BaSrZr2O6 (P4/mmm) / DFT (PBE) / average electron effective mass: 0.49 m_e
Cs4ZrSnI12 (R-3m) / DFT (PBE) / average electron effective mass: 0.46 m_e
6H-SiC (P63mc) / DFT (PBEsol) / average electron effective mass: 0.49 m_e [observed: electron mass = 0.61 m_e (6H)]
InGa2P3 (I-4m2), under uniaxial strain of -3.6% in the [100] direction, other dimensions fixed / r2SCAN meta-GGA (remark: doubtful) / average electron effective mass: 0.35 m_e
Al3PAs2 (Cmc21), under uniaxial strain of +3% in the [010] direction, other dimensions fixed / DFT (PBEsol) / average electron effective mass: 0.32 m_e
LaTaO4 (P-4m2) / LAK / average electron effective mass: 0.91 m_e
SnSi2O6 (C2), under uniaxial strain of +2% in the [001] direction, other dimensions fixed / rev-vdW-DF2 / average electron effective mass: 0.56 m_e
SnSi5Ge6 (P-4m2) / DFT (PBEsol) (remark: doubtful: the gap is so narrow that the bands may be inverted) / average electron effective mass: 0.27 m_e
marcasite-type OsSb2, uniaxial strain ε = -1% along [100] / r2SCAN meta-GGA / average electron effective mass: 0.70 m_e
ordered Hf0.75Ti0.25O2 (P-43m) / DFT (PBEsol) / average electron effective mass: 2.05 m_e
anti-Ruddlesden-Popper Sr4Sb2O / LAK / average electron effective mass: 0.26 m_e
AuSi2N3 (Cmc21), biaxial ε∥ = +1.2%, (100) plane / DFT (PBEsol) / average electron effective mass: 1.15 m_e
Ge4N4OS (Cm) / PBE+D3 / average electron effective mass: 0.30 m_e
half-Heusler TiPtGe (F-43m), biaxial ε∥ = +1.6%, (001) plane / GLLB-SC (remark: doubtful) / average electron effective mass: 0.56 m_e
wurtzite AlN (P63mc), +2.4% shear strain between [0001] and [11-20] / r2SCAN meta-GGA / average electron effective mass: 0.31 m_e
ordered Sc0.8Ga0.2N (C2/m), biaxial ε∥ = -1%, (100) plane / DFT (PBE) / average electron effective mass: 0.30 m_e
Mg6SiO8 (P63mc) / DFT (PBEsol) / average electron effective mass: 0.29 m_e
ordered W0.25Mo0.75Te2 (Imm2) / optB88-vdW (remark: doubtful) / average electron effective mass: 0.51 m_e
HfSi5N8 (I-4) / RPBE (remark: doubtful) / average electron effective mass: 0.83 m_e
ordered WSe0.75Te1.25 (P3m1), biaxial ε∥ = +1.6%, (0001) plane / rev-vdW-DF2 / average electron effective mass: 0.52 m_e
SiO2 (Cc), uniaxial strain ε = +1% along [010] / PBEsol+D3(BJ) / average electron effective mass: 0.70 m_e [observed: SiO2 (amorphous): electron mass = 0.5 m_e (film, tunnelling effective mass, thermally grown thin oxide, Fowler-Nordheim tunnelling)]
Ag2PbGeTe4 (Ama2), -2.4% biaxial strain in the (001) plane, other dimensions held / optB88-vdW / average electron effective mass: 0.50 m_e
SnZr2SiO8 (Cmm2) / r2SCAN+rVV10 / average electron effective mass: 1.86 m_e
matlockite-type BaFI (P4/nmm), uniaxial strain ε = +0.8% along [100] / DFT (PBEsol) / average electron effective mass: 0.46 m_e